First-principles data

[r2SCAN] FeNi5Ir2 in Pbam: Vzz(Ir) = -1.13 ×10²¹ V/m², ηQ(Ir) = 0.81, unsigned quadrupole coupling constant (QCC) of Ir = 22.3 MHz, frequency of the uppermost Ir NQR line = 12.3 MHz
[r2SCAN] Fr5IrO6 in C2/m: Vzz(Ir) = -9.09 ×10²¹ V/m², ηQ(Ir) = 0.67, unsigned quadrupole coupling constant (QCC) of Ir = 179 MHz, frequency of the uppermost Ir NQR line = 96.2 MHz
[r2SCAN] Ta3NbPt in P2_1/m: Vzz(Pt) = 19.9 ×10²¹ V/m², ηQ(Pt) = 0.58
[r2SCAN] BaPt3AuGa in P-6m2: Vzz(Pt) = -18.8 ×10²¹ V/m², ηQ(Pt) = 0.45